Relaxed structures from a DFT study of these cases:
- a 2-atom Bi cluster on bare RuO2(110)
- a single Bi adatom on bare RuO2(110)
- a 3-atom Bi cluster on bare RuO2(110)
- a 4-atom Bi cluster on bare RuO2(110)
- a 5-atom Bi cluster on bare RuO2(110)
- a 6-atom Bi cluster on bare RuO2(110)

They can include metastable forms and reference structures, such as a clean host or a free molecule. Learned potentials proposed many of the starting structures, and made any amorphous part.

A slab (Bi5O72Ru36, net moment 3.2 μB), relaxed in PBEsol with the first 36 atoms held:
113
Lattice="11.253 0 0 -4.1649 10.4539 0 0 0 27.3" pbc="T T F"
O 0 0 2
O 8.684 1.742 2
O 6.114 3.484 2
O 3.544 5.227 2
O 0.975 6.969 2
O -1.595 8.711 2
O 2.367 0.725 3.229
Ru 4.342 0.871 3.229
Ru 9.968 0.871 3.229
O 6.316 1.017 3.229
O -0.202 2.467 3.229
Ru 1.772 2.613 3.229
Ru 7.399 2.613 3.229
O 3.747 2.759 3.229
O 8.481 4.21 3.229
Ru -0.797 4.356 3.229
Ru 4.829 4.356 3.229
O 1.177 4.502 3.229
O 5.912 5.952 3.229
Ru 2.259 6.098 3.229
Ru 7.886 6.098 3.229
O -1.393 6.244 3.229
O 3.342 7.694 3.229
Ru -0.31 7.84 3.229
Ru 5.316 7.84 3.229
O 7.291 7.986 3.229
O 0.772 9.437 3.229
Ru -2.88 9.582 3.229
Ru 2.747 9.582 3.229
O 4.721 9.728 3.229
O 0 0 4.457
O 8.684 1.742 4.457
O 6.114 3.484 4.457
O 3.544 5.227 4.457
O 0.975 6.969 4.457
O -1.595 8.711 4.457
O 4.36 0.892 5.109
O 1.788 2.64 5.11
O -0.778 4.383 5.113
O 7.905 6.123 5.11
O 5.33 7.865 5.109
O 2.759 9.6 5.111
Ru 5.624 0.021 6.322
O 1.979 0.158 6.344
Ru 3.072 1.759 6.321
O -0.589 1.9 6.34
Ru 0.498 3.505 6.326
O 8.098 3.641 6.34
Ru -2.067 5.244 6.325
O 5.528 5.381 6.344
Ru 6.612 6.989 6.321
Ru 4.053 8.717 6.323
Ru 0.011 0.022 6.386
O 6.728 1.622 6.396
Ru 8.699 1.765 6.397
O 4.159 3.362 6.391
Ru 6.131 3.502 6.386
O 1.589 5.106 6.402
Ru 3.561 5.243 6.399
O -0.984 6.851 6.402
Ru 0.988 6.989 6.398
O 2.957 7.119 6.353
O 7.699 8.592 6.391
Ru -1.587 8.733 6.399
O 0.38 8.866 6.353
O 5.131 10.335 6.396
O 4.323 0.846 7.542
O 1.76 2.586 7.523
O -0.814 4.331 7.545
O 7.866 6.076 7.523
O 5.3 7.813 7.542
O 2.741 9.574 7.519
O 0.041 0.101 8.302
O 8.759 1.854 8.334
O 6.193 3.559 8.301
O 3.618 5.312 8.332
O 1.038 7.062 8.327
O -1.543 8.812 8.332
O 3.804 2.805 9.415
O 1.211 4.537 9.447
O -1.372 6.288 9.447
O 7.312 8.056 9.415
Ru 2.774 9.623 9.381
Ru 4.372 0.915 9.541
O 6.359 1.031 9.486
Ru 1.822 2.648 9.484
Ru 4.897 4.391 9.539
Ru 2.294 6.135 9.54
Ru 7.899 6.157 9.483
Ru -0.288 7.886 9.54
Ru 5.346 7.885 9.541
Ru -2.872 9.659 9.539
O 4.718 9.773 9.486
Ru 10.006 0.937 9.579
Ru 7.446 2.672 9.58
Ru -0.765 4.403 9.552
O 2.404 0.774 9.689
O -0.13 2.537 9.702
O 8.519 4.302 9.702
O 5.943 6.003 9.689
O 3.373 7.754 9.668
O 0.817 9.488 9.668
O 8.692 1.754 10.655
O 3.507 5.118 10.79
O 0.903 6.864 10.812
O -1.682 8.636 10.79
O 6.067 3.389 10.876
O 7.017 10.374 10.876
Bi 5.075 1.846 12.027
Bi 2.53 3.554 11.957
Bi -2.774 7.15 11.958
Bi 5.951 8.882 12.026
Bi -0.092 5.396 12.054

A slab (Bi5O72Ru36, net moment 2 μB), relaxed in PBEsol with the first 36 atoms held:
113
Lattice="11.253 0 0 -4.1649 10.4539 0 0 0 27.3" pbc="T T F"
O 0 0 2
O 8.684 1.742 2
O 6.114 3.484 2
O 3.544 5.227 2
O 0.975 6.969 2
O -1.595 8.711 2
O 2.367 0.725 3.229
Ru 4.342 0.871 3.229
Ru 9.968 0.871 3.229
O 6.316 1.017 3.229
O -0.202 2.467 3.229
Ru 1.772 2.613 3.229
Ru 7.399 2.613 3.229
O 3.747 2.759 3.229
O 8.481 4.21 3.229
Ru -0.797 4.356 3.229
Ru 4.829 4.356 3.229
O 1.177 4.502 3.229
O 5.912 5.952 3.229
Ru 2.259 6.098 3.229
Ru 7.886 6.098 3.229
O -1.393 6.244 3.229
O 3.342 7.694 3.229
Ru -0.31 7.84 3.229
Ru 5.316 7.84 3.229
O 7.291 7.986 3.229
O 0.772 9.437 3.229
Ru -2.88 9.582 3.229
Ru 2.747 9.582 3.229
O 4.721 9.728 3.229
O 0 0 4.457
O 8.684 1.742 4.457
O 6.114 3.484 4.457
O 3.544 5.227 4.457
O 0.975 6.969 4.457
O -1.595 8.711 4.457
O 4.34 0.873 5.105
O 1.758 2.622 5.116
O -0.809 4.362 5.133
O 7.896 6.089 5.133
O 5.33 7.83 5.116
O 2.749 9.581 5.105
Ru 3.055 1.747 6.313
Ru 0.466 3.495 6.348
Ru 6.619 6.953 6.348
Ru 4.037 8.711 6.313
Ru 1.461 10.452 6.311
O 1.967 0.138 6.364
O 6.714 1.603 6.36
Ru 8.681 1.746 6.391
O -0.608 1.883 6.378
O 4.147 3.347 6.368
Ru 6.119 3.483 6.391
O 8.086 3.627 6.383
O 1.568 5.09 6.369
Ru -2.08 5.23 6.38
Ru 3.543 5.226 6.383
O 5.518 5.359 6.378
O -0.996 6.828 6.38
Ru 0.974 6.968 6.385
O 2.945 7.105 6.364
O 7.693 8.567 6.369
Ru -1.595 8.71 6.385
O 0.374 8.849 6.362
O 5.119 10.318 6.368
Ru -4.165 10.452 6.383
O 4.344 0.87 7.524
O 1.772 2.616 7.523
O 5.319 7.841 7.523
O 2.745 9.584 7.524
O -0.807 4.351 7.618
O 7.886 6.087 7.618
O 8.674 1.753 8.313
O 6.127 3.48 8.313
O 3.525 5.225 8.305
O 0.98 6.959 8.299
O -1.607 8.713 8.299
O 7.094 10.434 8.305
Ru 4.359 0.861 9.389
Ru 1.786 2.598 9.391
Ru 5.297 7.847 9.391
Ru 2.731 9.595 9.389
O 2.4 0.737 9.531
Ru 9.971 0.843 9.521
O -0.171 2.447 9.525
O 3.74 2.724 9.52
Ru 4.802 4.347 9.521
O 5.881 5.973 9.525
O 3.341 7.728 9.531
Ru -0.312 7.838 9.518
O 0.775 9.441 9.525
O 4.691 9.709 9.52
O 6.318 1.02 9.555
Ru 7.414 2.637 9.564
Ru -0.792 4.353 9.632
O 1.191 4.46 9.574
Ru 2.263 6.093 9.555
Ru 7.882 6.102 9.632
O -1.386 6.253 9.576
O 7.247 7.983 9.574
Ru -2.885 9.584 9.555
O 8.488 4.22 9.659
O 3.54 5.222 10.647
O 7.085 10.447 10.647
O 8.725 1.751 10.825
O 6.107 3.526 10.826
O 0.964 6.946 10.777
O -1.612 8.693 10.778
Bi 10.13 2.669 12.161
Bi 6.438 5.17 12.163
Bi -0.046 5.579 12.246
Bi -2.511 7.248 12.247
Bi 8.589 4.369 14.053

A slab (Bi5O72Ru36, net moment 3.5 μB), relaxed in PBEsol with the first 36 atoms held:
113
Lattice="11.253 0 0 -4.1649 10.4539 0 0 0 27.3" pbc="T T F"
O 0 0 2
O 8.684 1.742 2
O 6.114 3.484 2
O 3.544 5.227 2
O 0.975 6.969 2
O -1.595 8.711 2
O 2.367 0.725 3.229
Ru 4.342 0.871 3.229
Ru 9.968 0.871 3.229
O 6.316 1.017 3.229
O -0.202 2.467 3.229
Ru 1.772 2.613 3.229
Ru 7.399 2.613 3.229
O 3.747 2.759 3.229
O 8.481 4.21 3.229
Ru -0.797 4.356 3.229
Ru 4.829 4.356 3.229
O 1.177 4.502 3.229
O 5.912 5.952 3.229
Ru 2.259 6.098 3.229
Ru 7.886 6.098 3.229
O -1.393 6.244 3.229
O 3.342 7.694 3.229
Ru -0.31 7.84 3.229
Ru 5.316 7.84 3.229
O 7.291 7.986 3.229
O 0.772 9.437 3.229
Ru -2.88 9.582 3.229
Ru 2.747 9.582 3.229
O 4.721 9.728 3.229
O 0 0 4.457
O 8.684 1.742 4.457
O 6.114 3.484 4.457
O 3.544 5.227 4.457
O 0.975 6.969 4.457
O -1.595 8.711 4.457
O 4.338 0.858 5.108
O 1.768 2.61 5.106
O -0.811 4.344 5.108
O 7.883 6.096 5.109
O 5.316 7.842 5.107
O 2.749 9.578 5.109
Ru 3.054 1.736 6.314
Ru 0.481 3.479 6.321
Ru 9.174 5.215 6.319
Ru 6.6 6.972 6.315
Ru 4.034 8.712 6.314
Ru 1.452 10.451 6.319
O 1.967 0.131 6.388
O 6.708 1.606 6.375
Ru 8.679 1.74 6.403
O -0.606 1.876 6.388
O 4.137 3.342 6.351
Ru 6.103 3.485 6.394
O 8.076 3.617 6.383
O 1.57 5.08 6.355
Ru 3.537 5.223 6.379
O 5.508 5.365 6.371
O -0.988 6.824 6.376
Ru 0.979 6.958 6.405
O 2.943 7.104 6.37
O 7.692 8.572 6.376
Ru -1.592 8.704 6.4
O 0.375 8.839 6.384
O 5.117 10.317 6.372
Ru 7.086 10.451 6.412
O 4.356 0.876 7.524
O 1.762 2.602 7.513
O -0.793 4.37 7.535
O 7.888 6.108 7.518
O 5.325 7.853 7.543
O 2.75 9.581 7.527
O 8.665 1.726 8.336
O 6.069 3.481 8.324
O 3.511 5.206 8.293
O 0.991 6.913 8.343
O -1.581 8.68 8.331
O 7.062 10.434 8.349
O 8.428 4.225 9.449
Ru 7.849 6.101 9.384
Ru 5.312 7.846 9.406
Ru 2.764 9.543 9.394
O 2.351 0.722 9.479
Ru 4.34 0.844 9.487
Ru 1.75 2.594 9.47
O 3.747 2.718 9.512
Ru -0.813 4.347 9.511
O 0.813 9.408 9.509
Ru -2.854 9.575 9.542
Ru 9.958 0.902 9.586
O 6.311 0.952 9.587
O -0.193 2.469 9.561
Ru 7.334 2.608 9.553
Ru 4.766 4.365 9.593
O 1.123 4.457 9.632
Ru 2.292 6.009 9.637
O 5.891 5.982 9.56
O -1.446 6.224 9.595
O 3.375 7.677 9.59
Ru -0.282 7.792 9.582
O 7.29 7.973 9.588
O 4.708 9.731 9.608
O 6.062 3.484 10.648
O 0.996 6.915 10.657
O 0.04 0.04 10.788
O -1.473 8.828 10.839
O 8.726 1.91 10.85
O 3.45 5.035 10.949
Bi 2.7 3.019 12.037
Bi 9.338 3.684 11.967
Bi -0.389 10.358 12.044
Bi 0.788 0.236 12.806
Bi 0.288 2.967 13.844

A slab (Bi5O72Ru36, net moment 6.8 μB), relaxed in r2SCAN+rVV10 with the first 36 atoms held:
113
Lattice="11.253 0 0 -4.1649 10.4539 0 0 0 27.3" pbc="T T F"
O 0 0 2
O 8.684 1.742 2
O 6.114 3.484 2
O 3.544 5.227 2
O 0.975 6.969 2
O -1.595 8.711 2
O 2.367 0.725 3.229
Ru 4.342 0.871 3.229
Ru 9.968 0.871 3.229
O 6.316 1.017 3.229
O -0.202 2.467 3.229
Ru 1.772 2.613 3.229
Ru 7.399 2.613 3.229
O 3.747 2.759 3.229
O 8.481 4.21 3.229
Ru -0.797 4.356 3.229
Ru 4.829 4.356 3.229
O 1.177 4.502 3.229
O 5.912 5.952 3.229
Ru 2.259 6.098 3.229
Ru 7.886 6.098 3.229
O -1.393 6.244 3.229
O 3.342 7.694 3.229
Ru -0.31 7.84 3.229
Ru 5.316 7.84 3.229
O 7.291 7.986 3.229
O 0.772 9.437 3.229
Ru -2.88 9.582 3.229
Ru 2.747 9.582 3.229
O 4.721 9.728 3.229
O 0 0 4.457
O 8.684 1.742 4.457
O 6.114 3.484 4.457
O 3.544 5.227 4.457
O 0.975 6.969 4.457
O -1.595 8.711 4.457
O 4.356 0.886 5.098
O 1.781 2.63 5.1
O -0.787 4.371 5.103
O 7.898 6.112 5.1
O 5.325 7.859 5.098
O 2.754 9.593 5.1
Ru 5.62 0.019 6.328
Ru 3.07 1.758 6.332
Ru 0.496 3.502 6.338
Ru -2.069 5.241 6.338
Ru 6.612 6.987 6.332
Ru 4.052 8.713 6.328
Ru 0.011 0.018 6.412
O 1.984 0.161 6.352
O 6.716 1.607 6.405
Ru 8.694 1.758 6.413
O -0.589 1.903 6.352
O 4.15 3.35 6.399
Ru 6.127 3.501 6.412
O 8.1 3.642 6.351
O 1.579 5.093 6.408
Ru 3.558 5.242 6.415
O 5.53 5.387 6.352
O -0.992 6.836 6.408
Ru 0.985 6.984 6.417
O 2.959 7.125 6.361
O 7.69 8.579 6.399
Ru -1.586 8.729 6.415
O 0.385 8.87 6.361
O 5.122 10.319 6.405
O 2.732 9.561 7.549
O 4.321 0.838 7.57
O 1.752 2.576 7.553
O -0.822 4.32 7.58
O 7.859 6.065 7.553
O 5.293 7.808 7.57
O 0.042 0.091 8.333
O 6.183 3.557 8.333
O 8.736 1.819 8.364
O 3.6 5.292 8.35
O 1.024 7.042 8.353
O -1.555 8.787 8.35
O 3.792 2.791 9.435
O 7.303 8.04 9.435
Ru 2.763 9.606 9.396
Ru 4.364 0.897 9.549
O 6.358 1.024 9.532
Ru 1.806 2.635 9.503
O 1.208 4.526 9.474
Ru 7.894 6.137 9.503
O -1.381 6.281 9.474
Ru 5.332 7.871 9.549
O 4.712 9.77 9.532
Ru 9.989 0.927 9.633
Ru 7.444 2.653 9.633
Ru -0.777 4.386 9.561
Ru 4.874 4.383 9.577
Ru 2.284 6.122 9.592
Ru -0.297 7.872 9.592
Ru -2.871 9.635 9.577
O 2.392 0.748 9.739
O -0.153 2.505 9.737
O 8.498 4.269 9.737
O 5.924 5.983 9.739
O 3.36 7.725 9.741
O 0.794 9.465 9.741
O 8.683 1.74 10.761
O 6.057 3.372 10.918
O 3.488 5.095 10.88
O 0.891 6.846 10.895
O -1.697 8.611 10.88
O 7.005 10.359 10.919
Bi 2.525 3.529 12.013
Bi -2.795 7.136 12.013
Bi 5.085 1.841 12.073
Bi -0.099 5.386 12.114
Bi 5.942 8.889 12.073

A slab (Bi5O72Ru36, net moment 3.4 μB), relaxed in RPBE with the first 36 atoms held:
113
Lattice="11.253 0 0 -4.1649 10.4539 0 0 0 27.3" pbc="T T F"
O 0 0 2
O 8.684 1.742 2
O 6.114 3.484 2
O 3.544 5.227 2
O 0.975 6.969 2
O -1.595 8.711 2
O 2.367 0.725 3.229
Ru 4.342 0.871 3.229
Ru 9.968 0.871 3.229
O 6.316 1.017 3.229
O -0.202 2.467 3.229
Ru 1.772 2.613 3.229
Ru 7.399 2.613 3.229
O 3.747 2.759 3.229
O 8.481 4.21 3.229
Ru -0.797 4.356 3.229
Ru 4.829 4.356 3.229
O 1.177 4.502 3.229
O 5.912 5.952 3.229
Ru 2.259 6.098 3.229
Ru 7.886 6.098 3.229
O -1.393 6.244 3.229
O 3.342 7.694 3.229
Ru -0.31 7.84 3.229
Ru 5.316 7.84 3.229
O 7.291 7.986 3.229
O 0.772 9.437 3.229
Ru -2.88 9.582 3.229
Ru 2.747 9.582 3.229
O 4.721 9.728 3.229
O 0 0 4.457
O 8.684 1.742 4.457
O 6.114 3.484 4.457
O 3.544 5.227 4.457
O 0.975 6.969 4.457
O -1.595 8.711 4.457
O 4.358 0.893 5.144
O 1.787 2.641 5.148
O 7.906 6.122 5.148
O 5.331 7.863 5.145
O 2.757 9.598 5.147
O -0.776 4.386 5.151
Ru 0.01 0.022 6.449
Ru 5.617 0.022 6.397
O 1.98 0.159 6.403
Ru 3.07 1.757 6.402
O -0.589 1.903 6.4
Ru 0.496 3.505 6.409
Ru 6.131 3.501 6.449
O 8.1 3.641 6.4
Ru -2.066 5.242 6.409
O 5.529 5.383 6.403
Ru 6.611 6.986 6.402
O 2.958 7.119 6.42
Ru 4.056 8.71 6.398
O 0.38 8.867 6.419
O 6.725 1.616 6.464
Ru 8.698 1.763 6.467
O 4.155 3.356 6.462
O 1.587 5.101 6.48
Ru 3.562 5.24 6.473
O -0.987 6.846 6.48
Ru 0.987 6.987 6.471
O 7.694 8.586 6.462
Ru -1.588 8.732 6.473
O 5.127 10.33 6.464
O 1.758 2.581 7.644
O 7.862 6.072 7.644
O 2.738 9.569 7.633
O 4.316 0.839 7.656
O -0.817 4.326 7.666
O 5.297 7.804 7.657
O 0.05 0.108 8.402
O 6.196 3.571 8.402
O 1.039 7.064 8.446
O 8.765 1.862 8.451
O 3.626 5.312 8.452
O -1.546 8.819 8.452
Ru 2.775 9.625 9.517
O 6.36 1.038 9.633
O 3.818 2.807 9.581
O 1.215 4.541 9.618
O -1.37 6.294 9.618
O 7.308 8.07 9.582
O 4.724 9.777 9.634
Ru 4.379 0.921 9.742
Ru 10.018 0.935 9.739
Ru 1.835 2.649 9.66
Ru 7.44 2.683 9.739
Ru 4.912 4.382 9.71
Ru 2.298 6.133 9.706
Ru 7.896 6.17 9.66
Ru -0.292 7.889 9.706
Ru 5.349 7.893 9.743
Ru -2.886 9.669 9.71
Ru -0.76 4.411 9.751
O 2.405 0.769 9.896
O -0.121 2.538 9.899
O 8.517 4.311 9.899
O 5.939 6.003 9.896
O 3.366 7.757 9.866
O 0.822 9.483 9.866
O 8.695 1.759 10.836
O 3.523 5.115 11.018
O 0.911 6.875 11.042
O -1.691 8.651 11.018
O 6.086 3.393 11.124
O 7.014 10.394 11.125
Bi 2.534 3.526 12.206
Bi -2.801 7.143 12.206
Bi 5.103 1.803 12.284
Bi -0.086 5.404 12.325
Bi 5.901 8.892 12.285

A slab (Bi5O72Ru36, net moment 9.1 μB), relaxed in r2SCAN+rVV10 with the first 36 atoms held:
113
Lattice="11.253 0 0 -4.1649 10.4539 0 0 0 27.3" pbc="T T F"
O 0 0 2
O 8.684 1.742 2
O 6.114 3.484 2
O 3.544 5.227 2
O 0.975 6.969 2
O -1.595 8.711 2
O 2.367 0.725 3.229
Ru 4.342 0.871 3.229
Ru 9.968 0.871 3.229
O 6.316 1.017 3.229
O -0.202 2.467 3.229
Ru 1.772 2.613 3.229
Ru 7.399 2.613 3.229
O 3.747 2.759 3.229
O 8.481 4.21 3.229
Ru -0.797 4.356 3.229
Ru 4.829 4.356 3.229
O 1.177 4.502 3.229
O 5.912 5.952 3.229
Ru 2.259 6.098 3.229
Ru 7.886 6.098 3.229
O -1.393 6.244 3.229
O 3.342 7.694 3.229
Ru -0.31 7.84 3.229
Ru 5.316 7.84 3.229
O 7.291 7.986 3.229
O 0.772 9.437 3.229
Ru -2.88 9.582 3.229
Ru 2.747 9.582 3.229
O 4.721 9.728 3.229
O 0 0 4.457
O 8.684 1.742 4.457
O 6.114 3.484 4.457
O 3.544 5.227 4.457
O 0.975 6.969 4.457
O -1.595 8.711 4.457
O 4.341 0.876 5.097
O 1.758 2.623 5.107
O -0.81 4.361 5.122
O 7.895 6.088 5.122
O 5.33 7.831 5.107
O 2.752 9.583 5.097
Ru 5.627 0 6.319
Ru 3.054 1.75 6.32
Ru 4.04 8.711 6.32
O 1.977 0.148 6.367
O 6.708 1.594 6.373
Ru 8.68 1.745 6.415
O -0.599 1.887 6.392
O 4.139 3.341 6.384
Ru 0.462 3.497 6.357
Ru 6.118 3.482 6.415
O 8.091 3.634 6.394
O 1.563 5.083 6.376
Ru -2.079 5.231 6.39
Ru 3.54 5.229 6.4
O 5.519 5.368 6.392
O -0.999 6.823 6.389
Ru 0.975 6.971 6.401
Ru 6.622 6.95 6.357
O 2.951 7.118 6.367
O 7.688 8.559 6.376
Ru -1.593 8.712 6.4
O 0.381 8.86 6.369
O 5.117 10.309 6.384
Ru -4.161 10.45 6.4
O 4.343 0.87 7.558
O 1.767 2.616 7.554
O -0.804 4.349 7.638
O 7.883 6.089 7.638
O 5.321 7.836 7.554
O 2.745 9.583 7.558
O 8.67 1.75 8.342
O 6.126 3.474 8.342
O 3.514 5.245 8.33
O 0.988 6.965 8.317
O -1.603 8.722 8.316
O -4.137 10.432 8.33
Ru 4.355 0.865 9.408
Ru 1.783 2.602 9.407
Ru 5.302 7.846 9.407
Ru 2.737 9.592 9.408
Ru -0.317 7.831 9.546
O 2.4 0.732 9.614
Ru 9.984 0.84 9.558
O 6.32 1.022 9.636
O -0.178 2.439 9.566
Ru 7.416 2.638 9.597
O 3.748 2.74 9.573
Ru -0.797 4.351 9.634
Ru 4.795 4.359 9.558
O 1.188 4.464 9.614
O 5.877 5.964 9.566
Ru 2.252 6.099 9.636
Ru 7.882 6.096 9.633
O -1.39 6.247 9.563
O 3.336 7.727 9.614
O 7.252 7.982 9.613
O 0.772 9.437 9.596
Ru -2.876 9.575 9.636
O 4.703 9.722 9.573
O 8.486 4.216 9.667
O 3.503 5.24 10.741
O -4.137 10.419 10.74
O 8.737 1.75 10.879
O 6.102 3.537 10.879
O 0.961 6.933 10.86
O -1.624 8.685 10.86
Bi 10.101 2.602 12.26
Bi 6.388 5.118 12.262
Bi -0.072 5.537 12.291
Bi -2.538 7.208 12.292
Bi 8.533 4.285 14.138

A slab (Bi5O72Ru36, net moment 6 μB), relaxed in RPBE with the first 36 atoms held:
113
Lattice="11.253 0 0 -4.1649 10.4539 0 0 0 27.3" pbc="T T F"
O 0 0 2
O 8.684 1.742 2
O 6.114 3.484 2
O 3.544 5.227 2
O 0.975 6.969 2
O -1.595 8.711 2
O 2.367 0.725 3.229
Ru 4.342 0.871 3.229
Ru 9.968 0.871 3.229
O 6.316 1.017 3.229
O -0.202 2.467 3.229
Ru 1.772 2.613 3.229
Ru 7.399 2.613 3.229
O 3.747 2.759 3.229
O 8.481 4.21 3.229
Ru -0.797 4.356 3.229
Ru 4.829 4.356 3.229
O 1.177 4.502 3.229
O 5.912 5.952 3.229
Ru 2.259 6.098 3.229
Ru 7.886 6.098 3.229
O -1.393 6.244 3.229
O 3.342 7.694 3.229
Ru -0.31 7.84 3.229
Ru 5.316 7.84 3.229
O 7.291 7.986 3.229
O 0.772 9.437 3.229
Ru -2.88 9.582 3.229
Ru 2.747 9.582 3.229
O 4.721 9.728 3.229
O 0 0 4.457
O 8.684 1.742 4.457
O 6.114 3.484 4.457
O 3.544 5.227 4.457
O 0.975 6.969 4.457
O -1.595 8.711 4.457
O 4.344 0.876 5.144
O 2.751 9.586 5.144
O 1.764 2.622 5.154
O -0.804 4.362 5.166
O 7.894 6.095 5.167
O 5.327 7.836 5.154
Ru 5.628 0.001 6.389
O 1.973 0.143 6.43
O 6.714 1.602 6.436
Ru 3.058 1.748 6.391
O -0.603 1.887 6.446
O 4.148 3.348 6.444
Ru 0.471 3.496 6.42
O 8.09 3.633 6.444
O 1.569 5.089 6.44
Ru -2.078 5.233 6.447
O 5.521 5.365 6.446
O -0.997 6.826 6.441
Ru 6.617 6.958 6.421
O 2.947 7.112 6.43
O 7.692 8.568 6.438
Ru 4.037 8.715 6.392
O 0.378 8.855 6.426
O 5.119 10.319 6.445
Ru 0.003 0.001 6.458
Ru 8.682 1.75 6.466
Ru 6.121 3.486 6.465
Ru 3.545 5.23 6.458
Ru 0.975 6.972 6.452
Ru -1.593 8.713 6.453
O 1.773 2.614 7.647
O 5.317 7.841 7.648
O 4.348 0.869 7.652
O -0.809 4.349 7.72
O 7.883 6.085 7.722
O 2.743 9.588 7.652
O 8.68 1.765 8.44
O 6.136 3.49 8.438
O 3.533 5.242 8.428
O 0.978 6.97 8.409
O -1.595 8.715 8.409
O -4.147 10.448 8.429
Ru 4.369 0.863 9.547
Ru 1.792 2.603 9.544
Ru 5.3 7.855 9.546
Ru 2.73 9.605 9.547
O 2.41 0.739 9.724
Ru 9.982 0.861 9.701
O -0.168 2.461 9.722
Ru 7.42 2.646 9.744
O 3.752 2.735 9.69
Ru -0.792 4.357 9.741
Ru 4.815 4.363 9.7
O 1.191 4.466 9.722
O 5.893 5.981 9.723
Ru 2.241 6.11 9.735
Ru 7.885 6.103 9.744
O -1.389 6.249 9.716
O 3.339 7.739 9.725
Ru -0.316 7.831 9.707
O 7.253 7.986 9.726
O 0.773 9.436 9.736
Ru -2.862 9.57 9.735
O 4.697 9.725 9.692
O 6.328 1.034 9.752
O 8.49 4.222 9.811
O 3.527 5.23 10.84
O -4.153 10.44 10.84
O 0.938 6.913 11.037
O -1.63 8.659 11.037
O 8.734 1.746 11.083
O 6.098 3.535 11.084
Bi -0.079 5.472 12.534
Bi -2.581 7.182 12.539
Bi 10.034 2.482 12.64
Bi 6.307 5.039 12.619
Bi 8.509 4.265 14.518

A slab (Bi6O72Ru36, net moment 2.1 μB), relaxed in PBEsol with the first 36 atoms held:
114
Lattice="11.253 0 0 -4.1649 10.4539 0 0 0 27.3" pbc="T T F"
O 0 0 2
O 8.684 1.742 2
O 6.114 3.484 2
O 3.544 5.227 2
O 0.975 6.969 2
O -1.595 8.711 2
O 2.367 0.725 3.229
Ru 4.342 0.871 3.229
Ru 9.968 0.871 3.229
O 6.316 1.017 3.229
O -0.202 2.467 3.229
Ru 1.772 2.613 3.229
Ru 7.399 2.613 3.229
O 3.747 2.759 3.229
O 8.481 4.21 3.229
Ru -0.797 4.356 3.229
Ru 4.829 4.356 3.229
O 1.177 4.502 3.229
O 5.912 5.952 3.229
Ru 2.259 6.098 3.229
Ru 7.886 6.098 3.229
O -1.393 6.244 3.229
O 3.342 7.694 3.229
Ru -0.31 7.84 3.229
Ru 5.316 7.84 3.229
O 7.291 7.986 3.229
O 0.772 9.437 3.229
Ru -2.88 9.582 3.229
Ru 2.747 9.582 3.229
O 4.721 9.728 3.229
O 0 0 4.457
O 8.684 1.742 4.457
O 6.114 3.484 4.457
O 3.544 5.227 4.457
O 0.975 6.969 4.457
O -1.595 8.711 4.457
O 4.337 0.87 5.108
O 1.761 2.617 5.118
O -0.793 4.354 5.123
O 7.896 6.093 5.117
O 5.322 7.847 5.111
O 2.745 9.583 5.11
Ru 5.623 -0.001 6.316
Ru 3.052 1.74 6.32
Ru -2.079 5.219 6.345
Ru 6.607 6.972 6.325
Ru 4.044 8.708 6.323
Ru 11.252 0 6.388
O 1.967 0.135 6.376
O 6.71 1.606 6.367
Ru 8.677 1.746 6.393
O -0.608 1.884 6.385
O 4.141 3.346 6.361
Ru 0.473 3.494 6.35
Ru 6.11 3.49 6.372
O 8.083 3.627 6.365
O 1.575 5.09 6.383
Ru 3.548 5.225 6.388
O 5.516 5.371 6.353
O -0.992 6.826 6.38
Ru 0.975 6.968 6.39
O 2.948 7.104 6.375
O 7.692 8.574 6.376
Ru -1.592 8.708 6.398
O 0.375 8.848 6.368
O 5.118 10.319 6.373
O 4.333 0.862 7.542
O 1.771 2.611 7.538
O 7.901 6.114 7.528
O 5.306 7.83 7.539
O 2.745 9.581 7.526
O -0.791 4.364 7.604
O 8.668 1.759 8.326
O 6.1 3.504 8.278
O 3.571 5.215 8.321
O 0.983 6.969 8.317
O -1.576 8.707 8.334
O 7.083 10.452 8.314
Ru 4.339 0.852 9.408
Ru 1.8 2.6 9.404
Ru 2.73 9.598 9.392
Ru 9.955 0.885 9.535
Ru 7.351 2.653 9.548
O 8.475 4.213 9.509
Ru 2.306 6.109 9.542
Ru 7.905 6.095 9.492
Ru 5.325 7.848 9.518
O 7.317 7.964 9.523
Ru -2.895 9.573 9.528
O 4.684 9.744 9.515
O 2.362 0.731 9.571
O 6.289 1.016 9.557
O -0.152 2.452 9.588
O 3.76 2.721 9.582
Ru -0.786 4.343 9.619
Ru 4.865 4.35 9.588
O 1.214 4.473 9.56
O 5.921 5.985 9.552
O -1.396 6.224 9.62
O 3.358 7.744 9.577
Ru -0.303 7.797 9.573
O 0.78 9.427 9.579
O 3.591 5.256 10.647
O 8.674 1.784 10.719
O 0.98 6.892 10.841
O -1.608 8.698 10.783
O 6.971 10.332 10.811
O 6.187 3.629 10.873
Bi 5.907 8.829 12.038
Bi 7.17 5.406 12.097
Bi 9.46 3.377 12.193
Bi 0.657 5.229 12.21
Bi -2.391 8.491 12.775
Bi -1.496 5.994 14.137
